Relaxed structures from a DFT study of Fe on Mg's site in MgZn3Se4 (P-43m)

They can include metastable forms and reference structures, such as a clean host or a free molecule. Learned potentials proposed many of the starting structures, and made any amorphous part.

A periodic cell (FeMg5Se24Zn18, atomic moments summing to 3.7 μB), relaxed in r2SCAN:
48
Lattice="-5.7376 -5.7376 5.7376 -5.7376 5.7376 5.7376 -5.7376 0 -11.4751" pbc="T T T"
Zn -8.591 0.008 -8.619
Se -7.214 1.485 -7.199
Zn -8.617 -2.879 -5.751
Mg -5.748 0.006 -5.727
Zn -8.622 2.886 -5.728
Se -10.053 -4.288 -4.316
Se -7.216 -1.483 -4.272
Se -10.005 1.466 -4.268
Zn -11.482 -2.871 -2.88
Zn -8.604 -0.009 -2.871
Zn -2.852 -0.008 -2.851
Zn -11.46 2.89 -2.886
Zn -5.734 2.861 -2.87
Se -7.219 -4.274 -1.488
Se -10.003 -1.479 -1.477
Se -4.278 -1.466 -1.47
Se -12.935 1.484 -1.488
Se -7.206 1.464 -1.471
Se -10.007 4.279 -1.461
Zn -8.605 -2.875 -0.004
Mg -11.471 0.004 -0.018
Mg -5.74 0.003 0.013
Zn -8.603 2.864 -0.004
Se -9.991 -4.275 1.481
Se -12.933 -1.465 1.466
Se -7.208 -1.48 1.472
Se -10.002 1.465 1.463
Se -4.273 1.483 1.479
Se -7.204 4.28 1.458
Zn -14.36 -0.009 2.846
Zn -5.726 -2.87 2.871
Zn -8.607 -0.008 2.865
Zn -11.475 2.86 2.862
Zn -5.745 2.89 2.876
Se -7.154 -4.289 4.308
Se -9.995 -1.482 4.266
Se -4.257 -1.458 4.256
Se -7.203 1.467 4.259
Se -4.313 4.303 4.312
Fe -5.738 -5.731 5.736
Zn -8.592 -2.881 5.74
Mg -11.464 0.006 5.722
Mg -5.737 0.001 5.735
Zn -8.588 2.884 5.719
Se -7.217 -1.461 7.213
Se -9.994 1.483 7.193
Se -7.162 4.302 7.159
Zn -8.618 0.006 8.615

A periodic cell (FeMg5Se24Zn18, charge +2, atomic moments summing to 3.7 μB), relaxed in r2SCAN with forces of up to 0.10 eV/Å left:
48
Lattice="-5.7376 -5.7376 5.7376 -5.7376 5.7376 5.7376 -5.7376 0 -11.4751" pbc="T T T"
Se -7.247 1.493 -7.18
Zn -8.582 -2.881 -5.799
Mg -11.473 -0.009 -5.738
Mg -5.764 0.005 -5.712
Zn -8.597 2.898 -5.676
Se -10.077 -4.341 -4.337
Se -12.95 -1.484 -4.259
Se -7.246 -1.507 -4.28
Se -10.01 1.483 -4.281
Zn -8.602 -0.008 -2.872
Zn -2.913 -0.049 -2.895
Zn -11.401 2.896 -2.871
Zn -5.733 2.86 -2.857
Zn -11.52 -2.886 -2.847
Se -7.212 -4.268 -1.491
Se -9.999 -1.508 -1.508
Se -4.301 -1.452 -1.463
Se -12.915 1.493 -1.521
Se -7.219 1.468 -1.476
Se -10.007 4.301 -1.46
Zn -8.605 -2.881 -0.005
Mg -11.435 0.008 -0.039
Mg -5.775 0.004 0.035
Zn -8.603 2.866 -0.005
Se -1.41 -1.366 1.403
Se -9.998 -4.27 1.483
Se -7.211 -1.514 1.506
Se -12.909 -1.449 1.457
Se -9.987 1.47 1.469
Se -4.297 1.492 1.511
Se -7.201 4.299 1.454
Zn -5.688 -2.888 2.843
Zn -11.475 2.858 2.849
Zn -14.297 -0.047 2.886
Zn -8.609 -0.008 2.865
Zn -2.894 0.047 2.894
Zn -5.806 2.889 2.862
Se -7.14 -4.345 4.337
Se -9.969 -1.502 4.274
Se -4.26 -1.481 4.252
Se -7.199 1.477 4.276
Fe -5.737 -5.73 5.736
Mg -11.447 0.008 5.707
Zn -8.611 2.891 5.664
Zn -8.628 -2.881 5.786
Se -9.962 1.491 7.18
Zn -8.571 0.038 8.571
Se -10.068 -1.367 10.064

A periodic cell (FeMg5Se24Zn18, charge +4, atomic moments summing to 2.3 μB), relaxed in r2SCAN with forces of up to 0.16 eV/Å left:
48
Lattice="-5.7376 -5.7376 5.7376 -5.7376 5.7376 5.7376 -5.7376 0 -11.4751" pbc="T T T"
Se -7.243 1.506 -7.192
Zn -8.598 -2.871 -5.792
Mg -5.767 0.006 -5.713
Zn -8.609 2.884 -5.681
Se -10.094 -4.346 -4.351
Se -7.262 -1.512 -4.271
Se -10.014 1.468 -4.279
Se -12.96 -1.466 -4.244
Zn -11.509 -2.868 -2.86
Zn -2.894 -0.053 -2.89
Zn -8.602 -0.007 -2.859
Zn -11.414 2.886 -2.888
Zn -5.729 2.865 -2.859
Se -7.219 -4.283 -1.514
Se -9.991 -1.516 -1.502
Se -4.293 -1.458 -1.465
Se -12.923 1.508 -1.51
Se -7.219 1.47 -1.482
Se -10.021 4.283 -1.466
Se -15.798 -1.36 -1.404
Zn -8.596 -2.913 -0.012
Mg -11.448 0.001 -0.035
Mg -5.762 0.003 0.034
Zn -8.604 2.865 -0.01
Se -1.411 -1.355 1.408
Se -9.986 -4.276 1.499
Se -12.928 -1.462 1.461
Se -7.218 -1.525 1.503
Se -9.983 1.468 1.475
Se -4.292 1.509 1.509
Se -7.196 4.283 1.462
Zn -11.472 2.863 2.848
Zn -5.696 -2.874 2.852
Zn -14.325 -0.054 2.88
Zn -8.605 -0.01 2.854
Zn -2.89 0.064 2.882
Zn -5.791 2.897 2.879
Se -4.254 -1.47 4.243
Se -9.953 -1.507 4.27
Se -7.196 1.471 4.272
Se -7.129 -4.346 4.35
Mg -11.442 0.006 5.707
Mg -5.737 -0.026 5.735
Zn -8.591 2.899 5.665
Fe -5.738 5.737 5.734
Zn -8.613 -2.872 5.789
Se -9.962 1.512 7.182
Zn -8.581 0.067 8.582

A periodic cell (FeMg5Se24Zn18, charge +4, atomic moments summing to 3.7 μB), relaxed in r2SCAN with forces of up to 0.10 eV/Å left:
48
Lattice="-5.7376 -5.7376 5.7376 -5.7376 5.7376 5.7376 -5.7376 0 -11.4751" pbc="T T T"
Se -7.263 1.504 -7.179
Zn -8.58 -2.888 -5.814
Mg -5.773 0.015 -5.694
Zn -8.594 2.893 -5.653
Se -10.095 -4.372 -4.356
Se -12.946 -1.479 -4.258
Se -7.269 -1.525 -4.276
Se -10.014 1.487 -4.277
Zn -2.916 -0.071 -2.908
Zn -8.608 -0.006 -2.874
Zn -11.381 2.899 -2.863
Zn -11.54 -2.897 -2.85
Zn -5.73 2.863 -2.848
Se -7.228 -4.27 -1.503
Se -10.003 -1.526 -1.521
Se -4.31 -1.446 -1.463
Se -12.918 1.512 -1.539
Se -7.228 1.464 -1.481
Se -10.014 4.309 -1.45
Se -15.799 -1.334 -1.406
Mg -11.433 0.017 -0.05
Zn -8.608 -2.879 -0.011
Mg -5.781 0.01 0.048
Zn -8.603 2.868 -0.009
Se -1.411 -1.326 1.397
Se -7.194 4.301 1.449
Se -9.985 -4.269 1.5
Se -7.216 -1.535 1.523
Se -12.905 -1.449 1.458
Se -9.98 1.469 1.478
Se -4.292 1.508 1.525
Zn -5.67 -2.893 2.84
Zn -11.473 2.861 2.847
Zn -14.291 -0.068 2.896
Zn -8.602 -0.006 2.867
Zn -2.909 0.041 2.906
Zn -5.816 2.893 2.851
Se -9.95 -1.516 4.277
Se -4.263 -1.484 4.253
Se -7.194 1.486 4.271
Se -7.125 -4.372 4.357
Zn -8.613 2.892 5.638
Mg -11.438 0.018 5.692
Mg -5.734 -0.007 5.735
Zn -8.624 -2.886 5.803
Se -9.946 1.509 7.177
Zn -8.56 0.039 8.556
Fe -11.473 0 11.47

A periodic cell (FeMg5Se24Zn18, charge -2, atomic moments summing to 2.2 μB), relaxed in r2SCAN:
48
Lattice="-5.7376 -5.7376 5.7376 -5.7376 5.7376 5.7376 -5.7376 0 -11.4751" pbc="T T T"
Se -7.224 1.466 -7.23
Mg -5.749 0.008 -5.77
Zn -8.652 2.917 -5.8
Zn -8.633 -2.907 -5.724
Se -10.068 -4.309 -4.335
Se -7.196 -1.477 -4.278
Se -10.005 1.477 -4.278
Zn -11.453 -2.906 -2.901
Zn -8.61 -0.004 -2.89
Zn -2.823 0.04 -2.852
Zn -11.539 2.902 -2.92
Zn -5.751 2.868 -2.889
Se -7.192 -4.263 -1.458
Se -10.007 -1.464 -1.473
Se -4.25 -1.462 -1.476
Se -12.956 1.453 -1.479
Se -7.201 1.452 -1.465
Se -10.014 4.259 -1.48
Zn -8.604 -2.867 -0.003
Mg -11.498 -0.005 -0.009
Mg -5.712 -0.006 0.006
Zn -8.602 2.874 -0.004
Se -10.019 -4.262 1.452
Se -12.963 -1.46 1.47
Se -7.203 -1.465 1.47
Se -10.007 1.454 1.458
Se -4.25 1.452 1.471
Se -7.194 4.258 1.474
Zn -2.812 -0.075 2.809
Zn -14.386 0.041 2.844
Zn -5.754 -2.911 2.892
Zn -8.6 -0.004 2.884
Zn -11.46 2.867 2.881
Zn -5.671 2.898 2.911
Se -7.139 -4.31 4.331
Se -10.015 -1.476 4.271
Se -4.265 -1.476 4.261
Se -7.205 1.475 4.271
Se -4.385 4.371 4.38
Fe -5.734 -5.634 5.735
Zn -8.576 -2.905 5.716
Mg -5.737 -0.005 5.736
Mg -11.461 0.006 5.764
Zn -8.558 2.916 5.791
Se -7.092 4.373 7.089
Se -7.209 -1.474 7.21
Se -9.983 1.464 7.221
Zn -8.663 -0.076 8.663

A periodic cell (FeMg5Se24Zn18, charge -4), relaxed in r2SCAN:
48
Lattice="-5.7376 -5.7376 5.7376 -5.7376 5.7376 5.7376 -5.7376 0 -11.4751" pbc="T T T"
Se -7.177 1.424 -7.276
Se -10.022 -1.514 -7.182
Se -10.16 4.418 -7.031
Zn -8.653 2.881 -5.886
Mg -5.711 0.036 -5.766
Mg -11.469 -0.023 -5.729
Zn -8.681 -2.926 -5.639
Se -10.153 -4.442 -4.445
Se -12.913 -1.514 -4.278
Se -10.015 1.501 -4.278
Se -7.169 -1.405 -4.236
Zn -11.376 -2.955 -2.959
Zn -8.604 0.069 -2.876
Zn -11.615 2.902 -2.927
Zn -5.714 -2.797 -2.813
Zn -14.389 -0.137 -2.791
Zn -2.766 0.096 -2.791
Se -9.994 -1.394 -1.457
Se -7.176 1.511 -1.454
Se -10.015 4.27 -1.496
Se -7.2 -4.211 -1.442
Se -4.208 -1.458 -1.431
Se -12.993 1.455 -1.437
Zn -8.602 -2.786 0.003
Fe -17.188 -0.011 0.004
Mg -11.511 0.028 0.012
Mg -5.684 0.024 0.003
Zn -8.599 2.939 0.002
Se -12.979 -1.466 1.44
Se -4.19 1.446 1.443
Se -9.995 -4.213 1.458
Se -7.209 -1.395 1.469
Se -10.023 1.516 1.467
Se -7.175 4.26 1.505
Zn -11.479 -2.8 2.833
Zn -2.801 -0.153 2.796
Zn -14.408 0.087 2.796
Zn -8.599 0.069 2.885
Zn -5.578 2.882 2.936
Zn -5.829 -2.946 2.966
Se -10.028 -1.403 4.253
Se -7.189 1.497 4.294
Se -7.019 -4.449 4.457
Zn -8.503 -2.926 5.635
Mg -11.486 0.037 5.781
Zn -8.547 2.882 5.901
Se -7.025 4.422 7.025
Se -10.025 1.431 7.288

A periodic cell (FeMg5Se24Zn18, charge -4, atomic moments summing to 2.2 μB), relaxed in r2SCAN with forces of up to 0.12 eV/Å left:
48
Lattice="-5.7376 -5.7376 5.7376 -5.7376 5.7376 5.7376 -5.7376 0 -11.4751" pbc="T T T"
Se -7.071 -1.336 -10.113
Se -7.203 1.432 -7.241
Se -10.073 4.338 -7.128
Zn -8.62 2.873 -5.826
Zn -8.647 -2.934 -5.68
Mg -5.76 -0.002 -5.737
Se -10.113 -4.391 -4.376
Se -7.225 -1.457 -4.259
Se -10.039 1.523 -4.29
Zn -11.415 -2.926 -2.918
Zn -5.725 -2.842 -2.865
Zn -8.599 0.079 -2.888
Zn -11.566 2.911 -2.899
Zn -2.847 0.063 -2.814
Se -7.207 -4.263 -1.464
Se -10.001 -1.424 -1.48
Se -12.975 1.439 -1.481
Se -10.019 4.268 -1.468
Se -4.252 -1.465 -1.425
Se -7.185 1.517 -1.429
Zn -8.606 -2.824 -0.016
Mg -11.488 0.014 -0.02
Mg -5.715 0.014 0.026
Zn -8.6 2.92 0.024
Se -12.969 -1.46 1.431
Se -10.006 1.47 1.448
Se -10.028 -4.242 1.456
Se -7.173 -1.484 1.474
Se -4.229 1.455 1.473
Se -7.195 4.294 1.51
Zn -11.491 -2.83 2.84
Zn -2.843 -0.117 2.837
Zn -14.394 0.044 2.824
Zn -8.568 0.034 2.848
Zn -5.777 -2.962 2.921
Zn -5.663 2.891 2.893
Se -10.036 -1.417 4.23
Se -4.308 -1.519 4.301
Se -7.205 1.511 4.296
Se -7.108 -4.392 4.378
Zn -8.584 -2.914 5.642
Mg -5.749 -0.004 5.742
Mg -11.486 0.012 5.752
Zn -8.555 2.929 5.848
Se -7.202 -1.524 7.166
Se -9.996 1.435 7.221
Zn -8.617 -0.102 8.616
Fe -11.425 -0.018 11.416

A periodic cell (FeMg5Se24Zn18, charge -3, atomic moments summing to 1.6 μB), relaxed in r2SCAN with forces of up to 0.11 eV/Å left:
48
Lattice="-5.7376 -5.7376 5.7376 -5.7376 5.7376 5.7376 -5.7376 0 -11.4751" pbc="T T T"
Se -10.021 -1.51 -7.185
Se -7.211 1.448 -7.248
Mg -5.748 0.016 -5.758
Zn -8.63 2.891 -5.82
Zn -8.66 -2.933 -5.677
Se -10.114 -4.39 -4.376
Se -7.202 -1.455 -4.26
Se -10.013 1.486 -4.284
Zn -11.419 -2.925 -2.923
Zn -8.611 0.026 -2.88
Zn -11.55 2.891 -2.907
Zn -5.734 -2.843 -2.843
Zn -2.823 0.044 -2.832
Se -7.213 -4.243 -1.458
Se -9.999 -1.435 -1.466
Se -12.971 1.458 -1.464
Se -7.193 1.476 -1.465
Se -10.023 4.262 -1.477
Se -4.259 -1.458 -1.448
Zn -8.607 -2.825 0.005
Mg -11.494 0.011 -0.01
Mg -5.723 0.006 0.018
Zn -8.602 2.894 -0.005
Se -12.965 -1.459 1.442
Se -10.011 -4.247 1.458
Se -7.208 -1.445 1.485
Se -4.238 1.45 1.463
Se -10.019 1.485 1.46
Se -7.188 4.268 1.473
Zn -11.488 -2.839 2.837
Zn -2.834 -0.106 2.824
Zn -14.396 0.044 2.824
Zn -5.788 -2.933 2.931
Zn -8.609 0.03 2.876
Zn -5.67 2.882 2.891
Se -10.029 -1.439 4.249
Se -7.206 1.485 4.283
Se -7.107 -4.388 4.371
Se -4.362 4.342 4.354
Zn -8.564 -2.918 5.672
Mg -5.745 -0.022 5.742
Fe -5.719 5.713 5.709
Mg -11.471 0.027 5.753
Zn -8.572 2.911 5.81
Se -7.095 4.36 7.093
Se -7.205 -1.503 7.198
Se -10.001 1.468 7.235
Zn -8.642 -0.082 8.643

A periodic cell (FeMg5Se24Zn18, charge -1, atomic moments summing to 2.8 μB), relaxed in r2SCAN:
48
Lattice="-5.7376 -5.7376 5.7376 -5.7376 5.7376 5.7376 -5.7376 0 -11.4751" pbc="T T T"
Zn -8.573 -0.036 -8.635
Se -7.218 1.482 -7.209
Zn -8.647 2.902 -5.768
Zn -8.644 -2.903 -5.724
Mg -5.748 0.01 -5.744
Se -10.062 -4.319 -4.328
Se -7.21 -1.475 -4.272
Se -10.012 1.477 -4.264
Zn -11.456 -2.905 -2.908
Zn -5.736 -2.868 -2.865
Zn -8.61 -0.003 -2.877
Zn -11.517 2.906 -2.899
Zn -2.821 0.025 -2.838
Se -7.213 -4.274 -1.479
Se -10.007 -1.475 -1.475
Se -4.264 -1.463 -1.473
Se -12.951 1.477 -1.482
Se -7.201 1.466 -1.47
Se -10.011 4.273 -1.467
Zn -8.605 -2.871 -0.004
Mg -11.487 0.005 -0.016
Mg -5.723 0.005 0.012
Zn -8.602 2.878 -0.005
Se -1.411 -1.406 1.407
Se -9.997 -4.274 1.472
Se -12.947 -1.463 1.468
Se -7.204 -1.474 1.469
Se -10.006 1.468 1.461
Se -4.258 1.476 1.477
Se -7.198 4.274 1.464
Zn -14.389 0.023 2.832
Zn -11.472 -2.867 2.857
Zn -5.754 -2.902 2.9
Zn -8.601 -0.002 2.87
Zn -5.693 2.902 2.894
Se -7.147 -4.318 4.321
Se -10 -1.474 4.267
Se -4.266 -1.466 4.264
Se -7.2 1.477 4.26
Fe -5.734 -5.728 5.731
Zn -8.566 -2.905 5.715
Mg -11.463 0.01 5.738
Mg -5.737 0.002 5.736
Zn -8.566 2.901 5.763
Se -7.206 -1.469 7.205
Se -9.994 1.482 7.203
Zn -8.634 -0.035 8.626
Se -10.06 -1.405 10.059

A periodic cell (FeMg5Se24Zn18, charge +1, atomic moments summing to 4.5 μB), relaxed in r2SCAN with forces of up to 0.11 eV/Å left:
48
Lattice="-5.7376 -5.7376 5.7376 -5.7376 5.7376 5.7376 -5.7376 0 -11.4751" pbc="T T T"
Zn -8.61 0.047 -8.598
Se -7.222 1.492 -7.186
Zn -8.597 -2.868 -5.776
Mg -5.751 0.002 -5.712
Zn -8.611 2.882 -5.693
Se -10.069 -4.325 -4.335
Se -7.23 -1.495 -4.271
Se -10.009 1.465 -4.271
Zn -11.505 -2.867 -2.862
Zn -8.601 -0.009 -2.867
Zn -2.883 -0.033 -2.876
Zn -11.423 2.887 -2.873
Zn -5.735 2.857 -2.863
Se -7.217 -4.272 -1.492
Se -10 -1.498 -1.493
Se -4.287 -1.458 -1.466
Se -12.923 1.493 -1.497
Se -7.21 1.464 -1.471
Se -10.006 4.289 -1.46
Zn -8.605 -2.881 -0.004
Mg -11.452 0.001 -0.027
Mg -5.76 -0.001 0.023
Zn -8.604 2.858 -0.004
Se -1.41 -1.393 1.407
Se -9.993 -4.271 1.485
Se -12.924 -1.46 1.459
Se -7.211 -1.501 1.489
Se -9.999 1.465 1.464
Se -4.288 1.491 1.492
Se -7.203 4.287 1.455
Zn -5.704 -2.87 2.855
Zn -14.325 -0.034 2.867
Zn -8.61 -0.01 2.86
Zn -11.475 2.857 2.856
Zn -5.786 2.884 2.869
Se -4.252 -1.464 4.247
Se -7.142 -4.325 4.331
Se -9.982 -1.494 4.266
Se -7.203 1.463 4.266
Fe -5.737 -5.732 5.735
Mg -11.46 0.003 5.708
Mg -5.735 -0.006 5.734
Zn -8.6 2.883 5.685
Zn -8.616 -2.869 5.769
Se -7.218 -1.465 7.218
Se -9.985 1.49 7.181
Zn -8.591 0.046 8.588
Se -10.063 -1.39 10.061

A periodic cell (FeMg5Se24Zn18, charge +3, atomic moments summing to 1.2 μB), relaxed in r2SCAN with forces of up to 0.12 eV/Å left:
48
Lattice="-5.7376 -5.7376 5.7376 -5.7376 5.7376 5.7376 -5.7376 0 -11.4751" pbc="T T T"
Zn -8.633 0.102 -8.577
Se -7.232 1.501 -7.176
Zn -8.548 -2.84 -5.838
Mg -5.759 0.004 -5.691
Zn -8.585 2.874 -5.636
Se -10.146 -4.38 -4.423
Se -7.243 -1.517 -4.277
Se -9.993 1.45 -4.285
Se -12.965 -1.458 -4.243
Zn -2.916 -0.104 -2.921
Zn -8.579 -0.026 -2.857
Zn -5.729 2.846 -2.854
Zn -11.347 2.867 -2.877
Zn -11.547 -2.844 -2.836
Se -7.221 -4.289 -1.528
Se -9.977 -1.537 -1.511
Se -4.311 -1.449 -1.469
Se -12.897 1.506 -1.523
Se -7.213 1.468 -1.476
Se -10.021 4.297 -1.454
Se -15.884 -1.317 -1.325
Mg -11.416 -0.003 -0.056
Zn -8.591 -2.925 -0.014
Mg -5.785 -0.002 0.037
Zn -8.602 2.856 -0.012
Se -12.894 -1.453 1.444
Se -7.184 4.297 1.436
Se -9.977 -4.28 1.503
Se -7.216 -1.539 1.494
Se -9.984 1.466 1.455
Se -4.297 1.503 1.501
Zn -5.652 -2.858 2.807
Zn -8.61 -0.019 2.833
Zn -11.47 2.84 2.833
Zn -5.835 2.877 2.849
Zn -14.285 -0.113 2.899
Se -4.237 -1.474 4.221
Se -9.955 -1.508 4.251
Se -7.198 1.46 4.259
Se -7.059 -4.379 4.409
Zn -8.614 2.881 5.605
Fe -5.739 -5.712 5.735
Mg -11.442 0 5.674
Mg -5.73 -0.013 5.724
Zn -8.652 -2.829 5.816
Se -7.061 4.412 7.054
Se -9.961 1.5 7.15
Zn -8.565 0.11 8.561

A periodic cell (FeMg5Se24Zn18, charge +3, atomic moments summing to 3 μB), relaxed in r2SCAN with forces of up to 0.10 eV/Å left:
48
Lattice="-5.7376 -5.7376 5.7376 -5.7376 5.7376 5.7376 -5.7376 0 -11.4751" pbc="T T T"
Zn -8.637 0.056 -8.572
Se -7.256 1.496 -7.171
Zn -8.573 -2.878 -5.811
Mg -5.773 0.012 -5.7
Zn -8.593 2.892 -5.657
Se -10.088 -4.363 -4.35
Se -12.949 -1.491 -4.257
Se -7.257 -1.512 -4.276
Se -10.017 1.487 -4.278
Zn -2.926 -0.074 -2.922
Zn -8.601 -0.009 -2.863
Zn -11.391 2.892 -2.857
Zn -5.733 2.861 -2.856
Zn -11.537 -2.893 -2.84
Se -7.219 -4.266 -1.497
Se -10.001 -1.52 -1.516
Se -4.303 -1.443 -1.463
Se -12.918 1.496 -1.53
Se -7.221 1.473 -1.478
Se -10.018 4.305 -1.451
Se -15.807 -1.341 -1.402
Zn -8.607 -2.883 -0.005
Mg -11.432 0.015 -0.047
Mg -5.779 0.01 0.043
Zn -8.603 2.867 -0.006
Se -1.406 -1.338 1.397
Se -7.191 4.304 1.447
Se -9.993 -4.267 1.49
Se -7.212 -1.525 1.513
Se -12.908 -1.442 1.455
Se -9.984 1.476 1.472
Se -4.297 1.495 1.52
Zn -5.667 -2.885 2.832
Zn -11.476 2.859 2.849
Zn -5.814 2.889 2.849
Zn -14.284 -0.073 2.913
Zn -8.611 -0.011 2.857
Se -4.259 -1.484 4.25
Se -7.13 -4.363 4.349
Se -9.957 -1.508 4.272
Se -7.193 1.484 4.273
Zn -8.617 2.89 5.644
Fe -5.738 -5.73 5.734
Mg -11.437 0.015 5.696
Mg -5.737 -0.016 5.737
Zn -8.635 -2.882 5.799
Se -9.95 1.496 7.174
Zn -8.562 0.042 8.559

A periodic cell (FeMg11Se48Zn36, atomic moments summing to 3.7 μB), relaxed in r2SCAN:
96
Lattice="5.7376 11.4751 5.7376 5.7376 5.7376 -11.4751 -5.7376 11.4751 -5.7376" pbc="T T T"
Zn -0.003 14.37 -14.368
Se 1.461 15.752 -12.948
Zn 2.889 8.595 -11.473
Mg -0.001 11.478 -11.476
Zn -2.866 14.343 -11.477
Zn 2.864 14.356 -11.481
Mg -0.001 17.218 -11.472
Zn 2.863 20.086 -11.48
Se 4.268 10.02 -10.007
Se 1.466 12.956 -10.01
Se -1.472 15.749 -10.004
Se 4.268 15.754 -10.009
Se 1.468 18.688 -10.007
Se 4.267 21.484 -10.009
Zn 2.874 5.743 -8.611
Zn 0 8.605 -8.606
Zn 5.731 8.591 -8.633
Zn -2.874 11.481 -8.601
Zn 2.866 11.484 -8.609
Zn -0.006 14.345 -8.604
Zn 5.74 14.359 -8.605
Zn 2.865 17.215 -8.608
Zn 5.736 20.085 -8.605
Zn 2.87 22.954 -8.611
Se 4.274 7.21 -7.208
Se 1.471 10.011 -7.209
Se 7.199 9.995 -7.225
Se -1.471 12.947 -7.2
Se 4.274 12.952 -7.208
Se 1.466 15.75 -7.204
Se 7.211 15.754 -7.2
Se 4.266 18.685 -7.204
Se 1.471 21.487 -7.209
Se 7.218 21.472 -7.201
Se 4.276 24.434 -7.222
Mg -0.001 5.741 -5.739
Zn -2.892 8.631 -5.74
Zn 2.871 8.608 -5.743
Mg 0.003 11.48 -5.738
Mg 5.748 11.481 -5.741
Zn -2.894 14.33 -5.744
Zn 2.868 14.346 -5.74
Zn 8.633 14.377 -5.737
Mg -0.003 17.219 -5.727
Mg 5.738 17.219 -5.735
Zn 2.864 20.082 -5.735
Se 1.465 7.219 -4.271
Se -1.473 10.015 -4.276
Se 4.271 10.013 -4.271
Se -4.304 12.883 -4.306
Se 1.469 12.951 -4.27
Se 7.226 12.965 -4.279
Se -1.487 15.733 -4.275
Se 4.267 15.749 -4.267
Se 10.047 15.826 -4.306
Se 7.209 18.688 -4.271
Se 4.263 21.483 -4.263
Se 1.459 18.704 -4.249
Zn -2.867 5.734 -2.868
Zn 2.866 5.747 -2.871
Zn -0.006 8.618 -2.873
Zn 5.736 8.608 -2.87
Zn -2.877 11.474 -2.876
Zn 2.867 11.478 -2.872
Zn -0.004 14.347 -2.875
Zn 5.741 14.344 -2.874
Zn 2.864 17.216 -2.868
Zn 0.005 2.856 -2.848
Zn 0.002 20.115 -2.84
Se 1.468 4.283 -1.47
Se -1.471 7.216 -1.47
Se 4.269 7.214 -1.463
Se 1.467 10.016 -1.47
Se 4.271 12.948 -1.471
Se -1.475 12.952 -1.475
Se 1.467 15.746 -1.471
Se 7.212 15.745 -1.474
Se -1.469 18.686 -1.469
Se 4.254 18.698 -1.463
Se 1.434 21.562 -1.427
Fe 0.005 0.009 0.004
Mg 0.002 5.753 0.002
Zn 2.87 8.622 0.002
Mg 0.002 11.491 0.003
Mg 5.741 11.482 0
Zn 2.871 14.348 -0.002
Mg 0.001 17.217 0.001
Se 1.472 7.22 1.472
Se 4.276 10.015 1.472
Se 1.482 12.951 1.481
Se 7.206 12.951 1.469
Se 4.277 15.733 1.481
Se 1.47 18.686 1.47
Zn 2.866 5.735 2.867
Zn 2.888 11.477 2.886
Se 4.313 12.887 4.314

A periodic cell (FeMg11Se48Zn36, charge -1, atomic moments summing to 2.8 μB), relaxed in r2SCAN:
96
Lattice="5.7376 11.4751 5.7376 5.7376 5.7376 -11.4751 -5.7376 11.4751 -5.7376" pbc="T T T"
Se 1.468 15.747 -12.953
Zn 2.857 14.35 -11.486
Mg 0.001 17.211 -11.486
Zn 2.868 20.087 -11.483
Se 4.274 9.999 -10.009
Se 1.465 12.944 -10.006
Se -1.469 15.744 -10.01
Se 4.272 15.744 -10.008
Se 1.469 18.684 -10.01
Se 4.268 21.486 -10.009
Zn 5.773 8.572 -8.643
Zn 2.874 11.462 -8.618
Zn -0.016 14.334 -8.597
Zn 5.756 14.363 -8.593
Zn 2.869 17.21 -8.611
Zn 5.742 20.091 -8.607
Zn 2.868 22.954 -8.606
Zn 5.707 25.856 -8.649
Se 4.277 7.207 -7.212
Se 1.465 10.006 -7.208
Se 7.209 10.006 -7.213
Se -1.475 12.942 -7.199
Se 4.275 12.943 -7.211
Se 1.465 15.746 -7.204
Se 7.221 15.756 -7.201
Se 4.272 18.68 -7.21
Se 1.47 21.477 -7.206
Se 7.216 21.477 -7.205
Se 4.275 24.422 -7.212
Zn 2.876 8.597 -5.752
Zn 8.648 20.04 -5.769
Fe -5.73 11.477 -5.734
Mg -0.011 11.473 -5.737
Mg 5.75 11.478 -5.74
Zn -2.906 14.308 -5.7
Zn 2.872 14.339 -5.742
Zn 8.654 14.393 -5.705
Mg -0.003 17.214 -5.725
Mg 5.751 17.215 -5.735
Zn 2.872 20.075 -5.73
Mg 5.736 22.943 -5.74
Zn 2.862 25.804 -5.739
Se 1.468 7.207 -4.272
Se -1.478 10.011 -4.269
Se 4.272 10.008 -4.273
Se -4.325 12.888 -4.325
Se 1.466 12.947 -4.269
Se 7.217 12.951 -4.274
Se -1.477 15.744 -4.266
Se 4.273 15.74 -4.27
Se 10.075 15.808 -4.331
Se 1.466 18.689 -4.262
Se 7.221 18.675 -4.27
Se 4.264 21.482 -4.26
Zn 2.858 5.724 -2.863
Zn -0.012 8.613 -2.88
Zn 5.734 8.601 -2.867
Zn -2.904 11.51 -2.903
Zn 2.865 11.473 -2.87
Zn -0.008 14.35 -2.87
Zn 5.749 14.338 -2.869
Zn -2.855 17.221 -2.854
Zn 2.87 17.218 -2.873
Zn 8.655 17.178 -2.907
Zn 5.743 20.067 -2.883
Zn 0.036 20.128 -2.825
Zn 2.83 22.915 -2.823
Se 1.468 4.263 -1.463
Se -1.469 7.204 -1.469
Se 4.265 7.205 -1.464
Se 1.468 10.007 -1.467
Se -1.47 12.946 -1.471
Se 4.268 12.943 -1.469
Se 1.469 15.749 -1.472
Se 7.217 15.744 -1.476
Se -1.461 18.695 -1.462
Se 4.266 18.686 -1.469
Se 1.409 21.543 -1.403
Mg 0.003 5.732 0.003
Zn 2.883 8.624 0.016
Mg 0.004 11.486 0.003
Mg 5.744 11.478 0.009
Zn 2.869 14.352 0.001
Mg 0.001 17.226 -0.001
Mg 5.737 17.207 -0.006
Zn 2.831 20.119 -0.033
Se 1.473 7.212 1.472
Se 4.278 10.017 1.479
Se 7.208 12.941 1.478
Se 1.476 12.951 1.473
Se 4.275 15.738 1.474
Se 1.467 18.689 1.464
Zn 2.911 11.513 2.905
Zn 5.711 14.304 2.908
Zn 2.86 17.212 2.856
Se 4.335 12.883 4.331
